First-principles data

Compound & Case & Method & Remark & Gibbs energy of reaction at 25 °C [kJ/mol] \\
\hline
reaction HCl + Hf(OH)$_{3}$(OHfF$_{3}$) → HfF$_{3}$Cl + Hf(OH)$_{4}$ in aqueous solution & 1 M in pure H2O, no dissociation, no explicit solvent waters & r2SCAN-D4/SMD//B3LYP-D4 & checked against only a few measurements & -5.3 \\